DFT results

ZnO (zinc oxide) (P63mc, #186), -0.5% biaxial strain in the (11-20) plane; MS0; computed VBM–CBM gap: 0.94 eV; vs measured: unstrained ZnO (wurtzite, P63mc): band gap = 3.4 eV (300 K)
BaAuBSe3 (C2/m), at 6 GPa; r2SCAN+D3(BJ)-ATM; computed VBM–CBM gap: 0.65 eV
SrMg2Cu2 (Fmmm, #69); hybrid DFT (HSE06); computed VBM–CBM gap: 0.00 eV
RbScTe2 (R-3m), +1% uniaxial strain along [1-100], other dimensions held; TASK; computed VBM–CBM gap: 1.75 eV
Al6P2AsSb3 (P3m1, #156), on the lattice of Ga6P2AsSb3; PBEsol+D3(BJ); computed VBM–CBM gap: 0.25 eV
Ta5Fe (P4/mmm, #123), -1.2% biaxial strain in the (100) plane; mBEEF; computed VBM–CBM gap: 0.00 eV
MgCN2 (magnesium cyanamide) (R-3m, #166), +3% uniaxial strain along [0001]; DFT (LDA); computed VBM–CBM gap: 3.33 eV
KHgF (P4/nmm, #129); DFT (r2SCAN) (remark: doubtful); computed VBM–CBM gap: 1.62 eV
orthorhombic perovskite potassium niobate, +2.25% shear strain between [001] and [100]; DFT (r2SCAN); computed VBM–CBM gap: 2.59 eV
Ti6PdCu (Pm-3, #200); hybrid DFT (HSE06); computed VBM–CBM gap: 0.00 eV
MgZnSe2 (R-3m, #166), -3.6% biaxial strain in the (10-10) plane; DFT (LDA); computed VBM–CBM gap: 0.26 eV
WN2 (tungsten dinitride) (Fd-3m, #227), +1.2% biaxial strain in the (001) plane; DFT (LDA); computed VBM–CBM gap: 0.67 eV